Simulation summary

orthorhombic AuNdO3 (Pbcm) was studied in r2SCAN meta-GGA, where its average volume per atom equals 14.5 Å^3/atom.
Within r2SCAN meta-GGA, monoclinic Ga13Zn3 (Cm) is found to have an average QTAIM atomic volume of Zn of 15.6 Å3 and an average QTAIM atomic volume of Ga of 18.0 Å3.
Within r2SCAN+rVV10, orthorhombic VTiSe2I2 (Imm2) is found to have an average QTAIM charge of Ti of 1.59 e, an average QTAIM charge of V of 1.31 e, an average QTAIM charge of Se of -0.92 e and an average QTAIM charge of I of -0.53 e.
triclinic SnMn2AcO6 (P1) was studied in r2SCAN+U, where its effective mass mn* for electrons 9° away from the c axis equals 4.8 mₑ, its me* at 9° from a equals 5.0 mₑ and its effective electron mass at 4° to the b* axis equals 21 mₑ.
Within r2SCAN+rVV10, triclinic C13H11N3O2Os (P-1) is found to have a N 2p electron count per atom (filled states) of 3.5, an occupied N 2p band centre relative to the VBM of -5.24 eV, a H 1s electron count per atom (filled states) of 0.6 and an occupied H 1s band centre relative to the VBM of -6.15 eV.
orthorhombic Al4Pd2Ir (Cmmm) was studied in r2SCAN meta-GGA, where its average QTAIM atomic volume of Ir equals 31.3 Å3, its average QTAIM atomic volume of Pd equals 24.3 Å3 and its average QTAIM atomic volume of Al equals 6.7 Å3.
Within r2SCAN+U, orthorhombic FeBiBa2O5 (Cmc2_1) is found to have a nearest-neighbour Fe–O distance of 1.85 Å, a nearest-neighbour Bi–O distance of 2.08 Å and a nearest-neighbour Ba–O distance of 2.62 Å.
tetragonal Ag3RhMg4 (P4/mmm) was studied in r2SCAN meta-GGA, where its ρλ figure of merit along the worst transport axis equals 16.9 ×10⁻¹⁶ Ω m².